DFT results

1. Y4FeGa12 (Im-3m): r2SCAN interband part of Im ε(ω) at a photon energy of 3 eV 17, interband part of Im ε(ω) at a photon energy of 5 eV 7.5
2. Pt6InAs (P4/mmm, tetragonal): r2SCAN plasma energy 2.86 eV, RMS Fermi velocity 2.85 ×10⁵ m/s, product of resistivity and mean free path 18.4 ×10⁻¹⁶ Ω m², ω_p,min 2.80 eV, ħω_p (max) 2.90 eV, ρλ along the most favorable axis 17.6 ×10⁻¹⁶ Ω m²
3. Sc3HfZn2 (P4/mmm): r2SCAN bulk modulus 82 GPa
4. Pd2Cu2Zn7 (Imm2, orthorhombic): r2SCAN per-atom electron population of the occupied Pd(4d) states 9.6, band center ε_4d − E_F of occupied Pd states -3.47 eV, per-atom electron population of the occupied Cu(3d) states 9.8, band center ε_3d − E_F of occupied Cu states -3.31 eV, per-atom electron population of the occupied Zn(3d) states 10, band center ε_3d − E_F of occupied Zn states -7.61 eV
5. SrIr2Ga3 (Cmcm, orthorhombic): r2SCAN average Bader charge of Sr 1.39 e, average Bader charge of Ir -1.15 e, average Bader charge of Ga 0.30 e
6. silver indium disulfide (AgInS2) (Pmn21, orthorhombic): r2SCAN+rVV10 average Bader charge of Ag 0.42 e, average Bader charge of In 1.31 e, average Bader charge of S -0.86 e
7. scheelite thorium orthogermanate: r2SCAN E above hull 0.0 meV per atom, cohesive energy E_c 6.54 eV atom⁻¹, density 7.99 g/cm3, E_form (SOC) -3.015 eV atom⁻¹ [lab value: density = 7.98 g/cm³ (scheelite (α), directly measured density)]
8. Cs2Rb2Sb2O5 (Cm, monoclinic): HSE06 theoretical band-gap energy 3.91 eV
9. KBaBiO4 (I4mm, tetragonal): r2SCAN+SOC SOC-induced valence-band spin splitting 2 meV, conduction-electron spin splitting 0.00 meV, conduction-band spin-splitting constant α 0.05 eV Å
10. Rh3Al4 (R-3m, rhombohedral): r2SCAN interband part of Im ε(ω) at a photon energy of 0.5 eV 45, interband part of Im ε(ω) at a photon energy of 0.75 eV 39, interband part of Im ε(ω) at a photon energy of 1 eV 24, interband part of Im ε(ω) at a photon energy of 1.25 eV 14, interband part of Im ε(ω) at a photon energy of 1.5 eV 12, interband part of Im ε(ω) at a photon energy of 2 eV 17
11. Cs2MoSe4 (Pnma, orthorhombic): r2SCAN+SOC SOC-induced valence-band spin splitting 0.00 meV, α (VB spin splitting) 0.00 eV Å, conduction-electron spin splitting 0.00 meV, conduction-band spin-splitting constant α 0.00 eV Å
12. Eu2ScMoO6 (P21/c, monoclinic): r2SCAN+U minimum Mo–O interatomic distance 2.01 Å, minimum Sc–O interatomic distance 2.07 Å, minimum Eu–O interatomic distance 2.38 Å
13. MgIr4B4 (P42/n, tetragonal): r2SCAN 5d-projected local density of states at the Fermi level per eV per iridium atom 0.74, 2p-projected local density of states at the Fermi level per eV per boron atom 0.17
14. NaLiTcF6 (P-31c, trigonal): r2SCAN+SOC spin magnetization μ₀M 0.31 T
15. C15H17Br2FeN2O3 (P-1, triclinic): r2SCAN+rVV10 E above hull 266 meV per atom, cohesive energy E_c 4.73 eV atom⁻¹, density 1.98 g/cm3
16. Sc3Pd7 (C2/m, monoclinic): r2SCAN plasma energy 3.61 eV, RMS Fermi velocity 4.78 ×10⁵ m/s, product of resistivity and mean free path 19.8 ×10⁻¹⁶ Ω m², ω_p,min 3.47 eV, ħω_p (max) 3.75 eV, ρλ along the most favorable axis 18.6 ×10⁻¹⁶ Ω m²